Simulation summary

formula	symmetry	method	energy of formation [eV per atom]
Zn4HgS2Te3	R3m, rhombohedral	r²SCAN	-0.55
scandium niobium boride (Sc2NbB6)	P6/mmm, hexagonal	r²SCAN	-0.95